Q: What does SCAN+rVV10 give for half-Heusler ZrRuTe?
A: The energy of formation is -0.89 eV per atom.